Simulation summary

| compound | symmetry | case | functional | energy release (−ΔE) on reactive uptake of N2 [eV per molecule] | N2 mass uptake (step 1) [%] | energy release (−ΔE) on reactive uptake of O2 [eV per molecule] | O2 mass uptake (step 1) [%] |
|---|---|---|---|---|---|---|---|
| Ti5Si2Sb | I4/mcm | species: N2 O2 | DFT-r2SCAN | 6.89 | 1.7 | 10.77 | 1.9 |